Simulation summary

With transition-state theory on r2SCAN+rVV10, we obtain for the reaction [C4H9S]* + AlMe2(OiPr) → Me* + [C4H9S]AlMe(OiPr) (AlMe2(OiPr) = isopropoxodimethylaluminium) at a full inhibitor layer of butanethiol (bound by BuSH → C4H9S* + ½ H2; 6.1 per nm²), less one molecule per cell, on clean Cu(111) (lateral cell area 1.48 nm², under 10 Pa of gas) (remark: not checked against measurements; the separated products may be too high; with estimated vibrations) a −k_B d ln k_des/d(1/T) of the gaseous product at 250 °C of 0.96 eV, a log10(A_des / s⁻¹) for the gaseous product at 250 °C of 19.5 and a log10 k_des (k_des in s⁻¹) for the gaseous product at 250 °C of 10.2.
With RPBE on r2SCAN+rVV10 geometries, we obtain for a wurtzite-phase Al0.67Sc0.33N(0001) layer between two platinum (111) contacts held at the same potential (single-domain film of 12 cation layers, minority cations ordered in zigzag chains, sharp interfaces, fcc Pt electrodes strained to the film lattice) (remark: the same calculation in HSE06 missed its lab check) an electron Schottky barrier height with polarization pointing away from the interface of 1.65 eV, an electron Schottky barrier height with polarization pointing toward the interface of 1.95 eV, a p-type SBH (polarization away from the interface) of 1.33 eV and a hole Schottky barrier height with polarization pointing toward the interface of 1.03 eV.
Calculations on Cd replacing Zr in monoclinic ZrO2 (P21/c) with r2SCAN with HSE06 band edges (remark: a further charge may be stable) yield a highest stable charge q of 0.00 e and a minimum stable charge q_min of -2 e.
With r2SCAN on r2SCAN+rVV10 geometries, we obtain for a C atom (in C2H5S; bonded to 2 H, C and S) of the adsorbed product of the step OH* + EtSH → SEt* + H2O on amorphous SiO2 with 4.1 OH groups/nm² (adsorbed at a surface density of 0.69 × 10¹⁴ per cm²) (remark: one small patch, and a learned potential made the glass; the surface is metastable, as it has a lower form; the product may have lower forms) a ground-state QTAIM charge of C of -0.07 e, a QTAIM charge of C in the presence of the core hole, including the hole's charge of -1.07 e and a number of electrons gained by the adsorbate on core-hole formation from Bader analysis, which overestimates the charge transfer of 0.13.
Calculations on BN(ads) on Si-terminated WSi2(112), tetragonal phase with r2SCAN+rVV10//rev-vdW-DF2 (remark: the same calculation in rev-vdW-DF2 missed its lab check; the surface itself rearranges) yield a ΔE_form with BH3, NH3 and H2 gases as the energy reference of -0.58 eV.
Calculations on the reaction Al(N(CH3)2)(C2H5)2* → Al(C2H5)2* + N(CH3)2* on Al-terminated Al3Ti(110) with r2SCAN+rVV10//rev-vdW-DF2 (remark: the same calculation in rev-vdW-DF2 missed its lab check) yield an intrinsic activation energy of the surface step, from the adsorbed reactant of 1.12 eV and an E_TS relative to the gas-phase reactant of -0.86 eV.
With DFT (r2SCAN), we obtain for Fe replacing Ga in hexagonal GaN (charge state +1, 4 unpaired electrons) (remark: sensitive to a small gap between the defect's levels) a force constant k of the Fe–N stretch (3 nearest N atoms) of 8.3 eV/Å² and a bond-stretching force constant k between Fe and its 4th closest N atom of 8.2 eV/Å².
With optB86b-vdW on r2SCAN geometries, we obtain for diffusion of interstitial Al in TiB2 (P6/mmm) (remark: not checked against measurements; may not be converged with the cell's size) an E_sol of Al at the highest saddle point (μ_Al = E_bulk) of 11.51 eV.
With transition-state theory on r2SCAN+rVV10, we obtain for H2 adsorbed on clean Mo(110) (lateral cell area 1.12 nm², under 10 Pa of gas) a log10(equilibrium coverage) of the molecularly adsorbed species at 250 °C, as a fraction of sites and with reactions neglected of -5.0.
With DFT (r2SCAN), we obtain for an In atom (bonded to 6 O; 2.74 Å from the defect) at interstitial H (charge +1; as a hydroxyl; nearest metals In at 2.5 Å, Ga at 2.7 Å, In at 2.7 Å, In at 2.8 Å and In at 3.1 Å) in amorphous In-Ga-Zn oxide (In:Ga:Zn = 2:1:1) (remark: not checked against measurements; a learned potential made the glass; without the cell's charged background, about 0.2 eV higher per unit of positive charge; with the core hole its sign may differ) an In 1s XPS binding energy shift (initial-state approximation) referenced to the mean of all In sites in the defect-free film of -0.17 eV and an initial-state In 1s core-level binding energy shift relative to the same atom in the defect-free structure of 0.08 eV.
With hybrid DFT (HSE06), we obtain for P21/c ZrO2 with 3.12% of the cations replaced by La and 3.12% by Ta (zero pressure, one Zr30LaTaO64 SQS) (remark: not checked against measurements) a mean high-frequency relative permittivity of 4.52.
Calculations on electron-impact ion-pair formation from gas-phase Sb(SiH3)2 producing Sb(SiH3)⁻ and SiH3⁺ with CCSD(T)//ωB97X-D3(BJ) (remark: not checked against measurements) yield a thermochemical reaction threshold ΔE(0 K) of 8.73 eV.
With CCSD(T)//ωB97X-D3(BJ), we obtain for the loss of NH2 from Hf(NH2)4 to give Hf(NH2)3 in the gas phase (remark: not checked against measurements) a bond strength (BDE, 0 K) of 4.55 eV.
Calculations on gaseous AlMe2(SiCl3) (name: dimethyl(trichlorosilyl)aluminium) with ωB97M-V//ωB97X-D3(BJ) yield an rms radius of the hole orbital for vertical ionization of 2.3 Å.
With DD-r2SCAN, we obtain for Mn on B's site in BN (F-43m) (in its lowest form at each charge) (remark: the spin is unsure; not checked against measurements) a charge-state transition level (0/-1) referenced to the VBM of 3.19 eV, a ∂(ε(0/-1) − E_VBM)/∂P of 10 meV/GPa and a pressure coefficient of E_C − ε(0/-1) of -6 meV/GPa.
With r2SCAN on r2SCAN+rVV10 geometries, we obtain for a C atom (bonded to 2 C and F) of intact adsorbed hexafluorobutadiene on clean C54-TiSi2(001) slab (adsorbed at a surface density of 0.64 × 10¹⁴ per cm²) (remark: the thin slab distorts; the surface is metastable, as it has a lower form; at best metastable, as a reacted form is lower) a ground-state QTAIM charge of C of 0.85 e, a QTAIM charge of C in the presence of the core hole, including the hole's charge of -0.54 e and a number of electrons gained by the adsorbate on core-hole formation from Bader analysis, which overestimates the charge transfer of 0.87.
With DFT (r2SCAN), we obtain for Ta diffusing by the vacancy mechanism in Zr (P63/mmc) (substitutional on the Zr site, paired with V_Zr) (remark: this method missed its lab check on differences between solutes) an activation energy for diffusion including vacancy formation, thermal equilibrium vacancies of 3.21 eV and a diffusion activation energy at constant vacancy concentration of 0.92 eV.
With LAK on r2SCAN geometries, we obtain for a Ga atom (neighbours O at 1.77, 1.83 and 1.93 Å; H at 1.75 Å; nearest metal Ga at 3.14 Å; 1.75 Å from the defect) with the most spin in its sphere at an O vacancy holding two H (charge +1; as H2; the missing O was bonded to 1 In and 2 Ga; nearest metals Ga at 1.9 Å, Ga at 2.2 Å, In at 2.4 Å, Ga at 3.3 Å and Ga at 3.6 Å) in amorphous In-Ga-O with In:Ga = 1:5 (remark: not checked against measurements; a learned potential made the glass; the isotropic part lacks core polarization; this form is never the stable one in HSE06) a Fermi contact term of the ⁶⁹Ga nucleus of 1350 MHz, a smallest-magnitude ⁶⁹Ga A-tensor principal value of 1277 MHz, a ⁶⁹Ga hyperfine principal value (intermediate in magnitude) of 1279 MHz and a ⁶⁹Ga HFC tensor principal value of greatest magnitude of 1493 MHz.
Calculations on a stack of monoclinic HfO2(010) between Mo(110) electrodes with 5.6 more O per nm² (interface-2) with DFT (PBEsol) (remark: one small model of the interface; the same calculation in HSE06 failed its lab check) yield a barrier for electron emission from the metal Fermi level to the oxide conduction band edge of 0.95 eV.
Calculations on surface-bound SiFI2 on PtSi (011) in the b < a < c axis setting, Si-terminated with optB88-vdW//rev-vdW-DF2 (remark: the same calculation in rev-vdW-DF2 missed its lab check) yield a reaction energy of formation from gaseous HF, SiH4, HI and H2 of -3.92 eV.
Calculations on monoclinic P21/c Hf0.5Zr0.5O2 doped with 6.25% Ge on the cation sites (+1% biaxial strain relative to the polar phase's (111) plane, lowest-energy orientation for this phase, one Hf15Zr15Ge2O64 SQS cell) with DFT (r2SCAN) (remark: not checked against measurements; the monoclinic phase is strongly distorted) yield an energy relative to the polar o-phase (Pca2_1) film of 19.9 meV per formula unit.
Calculations on the reaction O-H* + SiMe3(OEt) → O-SiMe3* + EtOH (first ligand exchange) on monoclinic HfO2(-111) ALD starting surface with 2.3 terminal hydroxyls and 2.3 bridging hydroxyls (OH) per nm² (cell cross-section 1.31 nm² parallel to the surface) with rev-vdW-DF2//r2SCAN+rVV10 (remark: r2SCAN+rVV10 missed its lab check on barriers; a higher saddle may lie on the way; other bonds change too) yield an activation energy from an intermediate of 0.80 eV, a ΔE_TS with reactants at infinite separation as reference of -0.29 eV, a reverse barrier height with respect to an intermediate of 0.69 eV and an overall reaction barrier, maximum energy rise from any state to a subsequent state, including product desorption of 0.89 eV.
With B2GP-PLYP-D3(BJ)//ωB97X-D3(BJ), we obtain for the gas-phase dissociative electron attachment e⁻ + HfCl3(SMe) → HfCl2(SMe)⁻ + Cl (remark: not checked against measurements; a ground state's spin is unsure) a thermochemical reaction threshold ΔE(0 K) of 4.26 eV.
With rev-vdW-DF2, we obtain for a stack of α-In2Se3-type Ga2Se3 (fourfold side up), α-In2Se3-type Ga2Se3 (fourfold side down) and α-In2Se3-type Ga2Se3 (fourfold side up) (bottom to top) in AcBbA BcCaB CbAaC stacking (stacking listed bottom to top, anions in uppercase) (remark: not checked against measurements) an E_v vs. top-surface vacuum level of -5.009 eV and a conduction band minimum relative to the top vacuum level of -4.409 eV.